Task: estimate the HSE06@PBE result for 2H-AlP (-1% biaxial strain in the (0001) plane).
Answer: calculated min. direct gap 3.413 eV
Measurements on unstrained AlP (zincblende, F-43m) find a smallest direct gap of 3.62 eV (298 K).